Computed values

We ran r2SCAN on HSE06 geometries on Cd on Si's site in diamond cubic Si (Fd-3m) (charge 0, spin 1, about C3v symmetry, nucleus: Si with 3 Si at 2.33 Å and 1 Cd at 2.47 Å, 4.18 Å from the atom with the most spin) (remark: the ground state is unsure) and found that its spin-up minus spin-down electron count in the atom's Voronoi cell is 0.009 electrons.
We ran DD-PBE0 on HSE06 geometries on interstitial C next to interstitial O in 4H-SiC (P63mc) (4H polytype, charge +1, spin 1/2, about Cs symmetry, nucleus: Si with 3 C at 1.72 to 1.79 Å and 1 O at 1.74 Å, 1.72 Å from the atom with the most spin) and found that its spin-up minus spin-down electron count in the atom's Voronoi cell is 0.015 electrons.
When an O monovacancy in baddeleyite-type hafnium(IV) oxide (charge -2, spin 1, on the O site with 4 Hf at a mean 2.20 Å, about C1 symmetry, nucleus: Hf with 6 O at 2.10 to 2.26 Å, with the most spin) is calculated with DFT-HSE06 (remark: the ground state is unsure), the spin-up minus spin-down electron count in the atom's Voronoi cell is 0.367 electrons, the s-orbital spin population in the atom's PAW sphere is 0.003 electrons, the PAW-sphere p spin population of the atom is 0.007 electrons and the d-orbital spin population in the atom's PAW sphere is 0.233 electrons.